First-principles data

| compound | space group | method | formation energy [eV per atom] |
|---|---|---|---|
| trigonal SrZn2As2 | No. 164 | DFT-PBEsol | -0.65 |